First-principles data

1. ZnSnP2 (110)/ZnSnAs2 (110): r²SCAN+rVV10 with HSE06 band edges (remark: not checked against measurements) valence band discontinuity ΔE_v (positive if higher in ZnSnP2) -0.47 eV, conduction band discontinuity ΔE_c (positive if higher in ZnSnP2) 0.60 eV
2. substitutional Bi on the Si site at the C49-TiSi2(021)/Si(110) interface, 0.6·10¹⁴ at./cm²: r2SCAN (remark: the contact is strongly strained; the reference site may not be converged; an idealized interface; this method failed its lab check) ΔE_seg (bulk Si → interface) -1.58 eV, segregation energy E_seg referenced to C49-TiSi2 bulk (negative = favors interface) -2.20 eV